First-principles data

tantalum niobium vanadium carbide Ta₃NbV₂C₆ in P3m1, neutral carbon vacancy (Vac_C) (site 4 of 6), periodic cell with 48 atoms
functional: DFT (PBEsol)
mean density of states in a window of roughly ±0.4 eV centred on EF: 0.414 states/eV per atom

titanium palladium telluride TiPdTe₄ in P3̄m1, nickel incorporated on the palladium sublattice (Ni_Pd), site fraction 1/4
functional: HSE06 hybrid DFT
remark: doubtful: it includes the strain energy of another functional's geometry
substitution energy E_sub: 0.25 eV

platinum thallium arsenide Pt₅TlAs in P4/mmm, neutral thallium vacancy (V_Tl), 28-atom supercell, referenced to the pure elements
functional: optB88-vdW
remark: doubtful: it includes the strain energy of another functional's geometry
formation enthalpy: 1.14 eV

actinium thallium selenide AcTlSe₂ in R3̄m, (112̄0) slab, 11.3 Å thick
functional: HSE06 hybrid DFT
surface formation energy: 0.58 J/m2

In2Al2AsSb3 in P-4m2
functional: HSE06 hybrid DFT
calculated maximum bandgap in the neighbourhood of the Fermi energy: 0.815 eV
calculated HOMO-LUMO gap: 0.815 eV

Ti2Pd2Ag in P4/mbm, (100) surface, 3.7 Å film
functional: DFT (PBEsol)
surface formation energy: 1.82 J/m2

Cu₆AsPS₄Se₄ in Amm2
functional: SOGGA
formation enthalpy: -0.17 eV per atom

Hf6InAl in P4/mmm, neutral Al-on-Hf antisite (next to 4 Al and 8 Hf), 32-atom cell
functional: r2SCAN meta-GGA
avg. 1NN radial relaxation around the defect (+ outward, − inward): -0.035 angstrom
maximum change in position of a host atom: 0.056 angstrom

Au7In3 in P-3c1
functional: PET-MAD-S 1.6 (machine-learned potential)
C44: 9.82 GPa
VRH Poisson's ratio: 0.425

intermetallic Zr₂In₉ in P3̄m1, niobium incorporated on the zirconium sublattice (Nb_Zr), site fraction 1/6
functional: HSE06 hybrid DFT
mean density of states in a window of roughly ±0.4 eV centred on EF: 0.350 states/eV per atom

tin sulfide SnS in Amm2
functional: r²SCAN+rVV10
unit-cell parameter a: 3.912 angstrom
b: 9.407 angstrom
lattice parameter c: 8.351 angstrom

Zr2Ge3SiN8 in Imm2, neutral N vacancy (next to 3 Ge), 28-atom cell
functional: r2SCAN meta-GGA
avg. 1NN radial relaxation around the defect (+ outward, − inward): 0.083 angstrom
maximum change in position of a host atom: 0.282 angstrom

tantalum gallium aluminum carbide Ta₄GaAlC₂ in P6̄m2, phosphorus incorporated on the carbon sublattice (P_C), site fraction 1/8
functional: r2SCAN meta-GGA
mean density of states in a window of roughly ±0.4 eV centred on EF: 0.356 states/eV per atom

strontium copper manganese selenide SrCuMnSe₃ in P2₁/m, (010) slab, 7.8 Å thick
functional: r2SCAN meta-GGA
surface formation energy: 0.46 J/m2

stibnite Sb₂S₃ in Pnma, vanadium incorporated on the antimony sublattice (3-fold site), site fraction 1/16
functional: HSE06 hybrid DFT
remark: doubtful: it includes the strain energy of another functional's geometry
substitution energy E_sub: -1.83 eV

intermetallic Co₂Pt₃Ni₄ in C2/m, (100) slab, 10.4 Å thick
functional: HSE06 hybrid DFT
calculated bandgap: 0.00 eV

strontium platinum germanide SrPtGe in P2₁3, (001) slab, 9.9 Å thick
functional: HISS
remark: doubtful: it includes the strain energy of another functional's geometry
surface formation energy: 1.11 J/m2

yttrium scandium nitride YScN₂ in P3̄m1, neutral yttrium vacancy (V_Y) (site 1 of 2), 48-atom supercell, referenced to the pure elements
functional: PET-OMat-S (machine-learned potential)
formation enthalpy: 8.33 eV

Pd8Cu3 in C2/m
functional: PET-OMat-S (machine-learned potential)
Hill shear modulus: 46.29 GPa
Young's modulus E in the Hill approximation: 126.5 GPa
VRH Poisson's ratio: 0.367
polycrystalline longitudinal sound velocity: 4.496 km/s
transverse elastic wave velocity in the polycrystal: 2.062 km/s
Debye characteristic temperature from elastic data: 284.0 K

lanthanum copper selenide La₆CuSe₅ in C2/m, (010) slab, 19.1 Å thick
functional: HSE06 hybrid DFT
mean density of states in a window of roughly ±0.2 eV centred on EF: 0.436 states/eV per atom

intermetallic Sc₂PdGa₃ in P6₃/mmc
functional: r2SCAN meta-GGA
mean density of states in a window of roughly ±0.4 eV centred on EF: 0.724 states/eV per atom

intermetallic Ru₅Ni₅IrCo in Imm2
functional: DFT (PBEsol)
mean atomic volume: 12.0 Å3/atom

OsCs₂O₂Cl₄ in I4/mmm, (100) slab, 7.2 Å thick
functional: HISS
calculated bandgap: 4.25 eV

8H-SiC, cadmium incorporated on the silicon sublattice (Cd_Si) (site 3 of 4), Cd doping level: 3.12%
functional: HSE06 hybrid DFT
calculated maximum bandgap in the neighbourhood of the Fermi energy: 0.946 eV
calculated HOMO-LUMO gap: 0.000 eV
observed: undoped SiC (8H, P63mc): band gap = 2.86 eV (indirect, exciton gap)

intermetallic Y₆AuAg₅ in P2/m
functional: r2SCAN meta-GGA
mean density of states in a window of roughly ±0.4 eV centred on EF: 0.644 states/eV per atom

MoWS₃Se in C2/m, 2D form, 3 layers thick
functional: rVV10
remark: doubtful
valence band maximum below the vacuum level: 5.07 eV

In2Ga2Al3N7 in R3m, neutral In vacancy (site 1 of 2), 42-atom cell, from the pure elements
functional: DFT (PBEsol)
formation enthalpy: 5.78 eV

intermetallic Hf₃RhCu₂Al₃ in P31m, iron incorporated on the rhodium sublattice (Fe_Rh), site fraction 1/6
functional: DFT (PBEsol)
mean density of states in a window of roughly ±0.4 eV centred on EF: 0.683 states/eV per atom

La8Ir3PdAu4 in R-3m, neutral La vacancy (next to 3 Au, 2 Ir and 1 Pd), 32-atom cell
functional: r2SCAN meta-GGA
mean density of states in a window of roughly ±0.4 eV centred on EF: 0.610 states/eV per atom

RuBaPF in P4/nmm
functional: PET-MAD-S 1.6 (machine-learned potential)
lowest q = 0 optical phonon frequency ν_opt (minus sign if imaginary): 65.63 cm^-1

InBa₂O₃Br in P4/nmm, (100) slab, 10.6 Å thick
functional: HSE06 hybrid DFT
valence band maximum below the vacuum level: 5.37 eV

Ca2Au4Zn3Sn in P-4m2, neutral Zn vacancy (8-fold site), 30-atom cell, from the pure elements
functional: DFT (PBEsol)
formation enthalpy: 0.77 eV